Calculated properties

Rh3Ca2O8 (space group C2/m, monoclinic)
functional: DFT-r2SCAN
mean Bader charge (Ca): 1.63 e
mean Bader charge (Rh): 1.60 e
mean Bader charge (O): -1.01 e

Sn3Ca4Sr3N2 (space group Cmmm, orthorhombic)
functional: DFT-r2SCAN
volume: 26.3 Å³ per atom

AgTe (space group C2/m, monoclinic)
functional: r2SCAN+rVV10
electrons per atom (filled shells, Ag 4d): 9.8
band centre from the Fermi level (filled shells, Ag 4d): -4.42 eV
electrons per atom (filled shells, Te 5s): 1.9
band centre from the Fermi level (filled shells, Te 5s): -11.28 eV
electrons per atom (filled shells, Te 5p): 4.4
band centre from the Fermi level (filled shells, Te 5p): -2.86 eV

Ga2Zn4Y3 (space group C2/m, monoclinic)
functional: DFT-r2SCAN
absorption of a small sphere in water (400 to 700 nm): 23 μm²/μm³
absorption of a small sphere in water (700 to 1350 nm): 6.7 μm²/μm³

In2ZnIr2 (space group C2/c, monoclinic)
functional: DFT-r2SCAN
resistivity times mean free path along worst axis: 33.9 ×10⁻¹⁶ Ω m²

Sc2Au3Zn5 (space group Cmc21)
functional: DFT-r2SCAN
states at Fermi level with spin-orbit coupling: 0.38 per eV per atom

Sc3NiRu2In3 (space group P-62m)
functional: DFT-r2SCAN
nearest neighbours (Ni–In): 2.60 Å
nearest neighbours (Ru–In): 2.79 Å
nearest neighbours (Sc–Ru): 2.84 Å

Ti6YGe4 (space group R-3m, rhombohedral)
functional: DFT-r2SCAN
energy of formation: -0.67 eV per atom